DFT results

Q: What does GW (G0W0@r2SCAN) give for stannite-type AZTS?
A: The calculated band gap Eg is 1.36 eV.

Task: estimate the DFT-r2SCAN result for ScInAl2N4 in P2/m.
Answer: lattice parameter a 5.258 Å, b-axis lattice constant 3.062 Å, c lattice constant 5.333 Å, mass density 5.524 g cm⁻³, average nearest-neighbor distance 2.112 Å and β (conventional cell) 109.2 degrees

Q: What does DFT-PBEsol give for BaFCl in P4/nmm (remark: without LO-TO splitting)?
A: The highest phonon wavenumber at q = 0 (without LO–TO splitting) is 283 cm-1.

Q: What does rVV10 give for Y4PdZn2Al in R-3m?
A: The DOS within ~0.2 eV of EF is 0.668 states/eV per atom.

Task: estimate the DFT-PBEsol result for Ca3STe2 in I4/mmm (remark: without LO-TO splitting).
Answer: highest phonon wavenumber at q = 0 (without LO–TO splitting) 250 cm-1

Q: What does DFT-r2SCAN give for Mg2Zn3O5 in I-4m2?
A: The lattice parameter a is 3.228 Å, the c lattice constant is 22.72 Å, the mass density is 4.554 g cm⁻³, the average nearest-neighbor distance is 1.970 Å, the minimum first-shell coordination distance d_min of Zn is 1.976 Å and the distance from Zn to its farthest first-shell neighbor is 1.981 Å.

Q: What does PBEsol+SOC give for FrCsAgGaCl6 in F-43m?
A: The VRH Poisson's ratio is 0.340, the longitudinal wave velocity of the polycrystalline aggregate is 3.252 km s⁻¹, the shear sound speed (polycrystalline) is 1.602 km s⁻¹ and the θD from the mean sound velocity is 180.0 K.

Q: What does WC give for Nb3VP4 in P3m1?
A: The DOS within ~0.2 eV of EF is 0.625 states/eV per atom.

Task: estimate the DFT-PBEsol result for Sn2GeSiO8 in Cmmm.
Answer: low-frequency dielectric constant 13.3

Q: What does DFT-r2SCAN give for YSc3Ga2N6 in P2/m (on the lattice of YSc3In2N6)?
A: The calculated band gap Eg is 0.81 eV.

Q: What does DFT-r2SCAN give for AuInGa2 in P4/mmm?
A: The E_f is 0.02 eV per atom.

Q: What does MACE-MPA-0 (machine-learned potential) give for CdIn2GeO6 in R3?
A: The Hill shear modulus is 55.76 GPa, the VRH Young's modulus is 148.2 GPa, the elastic stiffness coefficient c11 is 255.5 GPa, the elastic stiffness coefficient c12 is 133.8 GPa, the elastic stiffness coefficient c13 is 87.28 GPa and the elastic stiffness coefficient c33 is 197.2 GPa.